Calculated properties

We ran HSE06 hybrid DFT on Sc(C2H3O3N2)(OH)F (space group P21) and found that its static permittivity is 6.

We ran r2SCAN meta-GGA on Li4Zr3S8 (space group R-3m) and found that its static permittivity is 36.

We ran r2SCAN meta-GGA on Be2F8LiNa3 (space group #14) and found that its static permittivity is 6.

We ran r2SCAN meta-GGA on Bi12Mo3O36Te2W (space group #1) and found that its static permittivity is 46.

When NSm (space group #186) is calculated with r2SCAN meta-GGA, the static permittivity is 22.

When B6O11Sr2 (space group #2) is calculated with r2SCAN+rVV10, the static permittivity is 5.

We ran r2SCAN meta-GGA on MnP5Si3 (space group #1) and found that its static permittivity is 22.

We ran PBE0 on Ba7C6CaN20O15Si12Sr (space group #1) and found that its static permittivity is 8.

We ran r2SCAN, with HSE06's ε∞ on Li5S5U (space group #12) and found that its static permittivity is 17.

We ran r2SCAN meta-GGA on AgO3Te (space group #11) and found that its static permittivity is 25.

We ran r2SCAN meta-GGA on Mg3Al2Si3O12 (space group Ia-3d) and found that its static permittivity is 13.

We ran r2SCAN meta-GGA on monoclinic O3W (space group #14) and found that its static permittivity is 87. In the lab, it shows a static permittivity of 300.